TbPd5In2 (I4/mmm)
functional: r2SCAN meta-GGA
volume: 17.4 Å³ per atom

SrCaYBiO6 (P-1)
functional: r2SCAN meta-GGA
net magnetic moment: 0.00 μB per atom

Nb12WO33 (C2), N on O's site
functional: r2SCAN, against HSE06's band edges
defect's classical barrier to capture: 0.08 eV
peak energy of the acceptor's emission: 0.62 eV

NiPt3Si4 (P21/m)
functional: r2SCAN meta-GGA
mean energy of a set of vacancies: 0.32 eV

In2GeTe (I-42d)
functional: r2SCAN+rVV10
density: 5.53 g/cm³
energy above competing phases: 4 meV/atom
cohesive energy: 3.17 eV/atom

manganese(II) aluminate spinel (Fd-3m)
functional: HSE06 hybrid DFT
computed least direct gap: 4.59 eV

Y4N2Te2S (C2/m)
functional: HSE06 hybrid DFT
computed least direct gap: 1.77 eV
computed band gap with spin-orbit coupling: 1.48 eV

Pd15ReSe32 (P-1)
functional: r2SCAN meta-GGA
net magnetic moment: 0.03 μB per atom

In2V2O7 (C2/m)
functional: HSE06 hybrid DFT
computed band gap: 2.24 eV

BaCa2(AsO4)2 (R-3)
functional: r2SCAN+rVV10
bulk modulus: 94 GPa

Cu2ZnSiSe2S2 (Pmn21)
functional: r2SCAN meta-GGA
formation energy: -0.59 eV per atom

GeI2F2 (C2/c)
functional: an optimally tuned hybrid with spin-orbit coupling
computed band gap: 4.93 eV